Simulation summary

Na$_{2}$LiNi$_{3}$O$_{6}$ (space group #2), (001) surface plane, d$_{slab}$ = 12.4 Å by DFT (PBE) (remark: doubtful: it includes the strain energy of another functional's geometry) → specific surface energy 0.5 J/m2
gamma-nickel, (111) surface plane, d$_{slab}$ = 6.0 Å by DFT (PBEsol) → specific surface energy 2.3 J/m2 [lab value: Ni (Fm-3m): mean surface energy = 2.28 J/m²]
perovskite magnesium metagermanate (space group #62), (001) surface plane, d$_{slab}$ = 5.0 Å by MACE-MPA-0 (machine-learned potential) → specific surface energy 1.1 J/m2
hcp rhenium, (11$\bar{2}$0) surface plane, d$_{slab}$ = 9.7 Å by PET-OMAD-S (machine-learned potential) → specific surface energy 3.5 J/m2
C$_{2}$Si (space group #156), (11$\bar{2}$0) surface plane, d$_{slab}$ = 4.4 Å by DFT (PBE) → specific surface energy 1.9 J/m2
Ni$_{2}$TlS$_{2}$ (space group #139), (100) surface plane, d$_{slab}$ = 5.6 Å by MACE-MPA-0 (machine-learned potential) → specific surface energy 0.2 J/m2
InGa$_{2}$AlP$_{4}$ (space group #8), (010) surface plane, d$_{slab}$ = 7.8 Å by PET-MAD-S 1.6 (machine-learned potential) → specific surface energy 0.7 J/m2
ordered CdSe$_{0.8}$Te$_{0.2}$ (space group #119), (100) surface plane, d$_{slab}$ = 4.5 Å by revPBE (remark: doubtful: it includes the strain energy of another functional's geometry) → specific surface energy 0.1 J/m2
Li$_{3}$Mg$_{2}$ (space group #12), (100) surface plane, d$_{slab}$ = 14.4 Å by PBE+D3(BJ) (remark: doubtful: it includes the strain energy of another functional's geometry) → specific surface energy 1.0 J/m2
cuprous oxide (Cu$_{2}$O) (space group #224), (111) surface plane, d$_{slab}$ = 5.0 Å by DFT (PBE) → specific surface energy 0.7 J/m2
NiPdSi$_{2}$ (space group #4), (100) surface plane, d$_{slab}$ = 4.5 Å by DFT (r2SCAN) → specific surface energy 0.8 J/m2
CaC2-type barium peroxide, (001) surface plane, d$_{slab}$ = 10.4 Å by DFT (LDA) (remark: doubtful: it includes the strain energy of another functional's geometry) → specific surface energy 0.4 J/m2
Bi$_{2}$Sb$_{2}$Se$_{3}$Te$_{3}$ (space group #12), (010) surface plane, d$_{slab}$ = 4.2 Å by MACE-MPA-0 (machine-learned potential) → specific surface energy 0.2 J/m2
VWMoSi6 (space group Fmm2), (100) surface, 9.1 Å film by r2SCAN+SOC (remark: doubtful: it includes the strain energy of another functional's geometry) → specific surface energy 2.3 J/m2
Cu$_{3}$Al$_{2}$ (space group #12), (001) surface plane, d$_{slab}$ = 8.5 Å by MACE-MPA-0 (machine-learned potential) → specific surface energy 1.4 J/m2
hexagonal manganese telluride, (11$\bar{2}$0) surface plane, d$_{slab}$ = 6.3 Å by SevenNet-l3i5 (machine-learned potential) (remark: not the ground state) → specific surface energy 0.5 J/m2